Calculated properties

At the PBEsol + Boltzmann transport with a constant mean free path level, Ir3Ge7-type trimolybdenum heptaantimonide (r2SCAN structure) (remark: the same calculation in r2SCAN missed its lab check) shows an apparent carrier density from the size of the mean Hall coefficient at 295 K of 4.49 ×10²² cm⁻³ and a Hall mobility at 295 K per nm of mean free path of 0.609 cm²/(V s).
At the PBEsol + Boltzmann transport with a constant mean free path level, ScPtGa [Pnma] (r2SCAN structure, axes b < a < c) (remark: the same calculation in r2SCAN missed its lab check; so anisotropic that a polycrystal's value can lie far from the mean) shows an apparent carrier density from the size of the mean Hall coefficient at 295 K of 8.29 ×10²² cm⁻³ and a Hall mobility at 295 K per nm of mean free path of 0.564 cm²/(V s).
According to r2SCAN + Boltzmann transport with a constant mean free path, LaMgCu2 [P63/mmc, no. 194] (r2SCAN structure) (remark: this method missed its lab check; so anisotropic that a polycrystal's value can lie far from the mean) has an apparent carrier density from the size of the mean Hall coefficient at 295 K of 3.65 ×10²² cm⁻³ and a Hall mobility at 295 K per nm of mean free path of 1.32 cm²/(V s).
At the LAK + Boltzmann transport with a constant mean free path level, CaRhSn2 [Cmcm, no. 63] (r2SCAN structure, axes a < c < b) (remark: the same calculation in r2SCAN missed its lab check) shows an apparent carrier density from the size of the mean Hall coefficient at 295 K of 1.98 ×10²² cm⁻³ and a Hall mobility at 295 K per nm of mean free path of 1.59 cm²/(V s).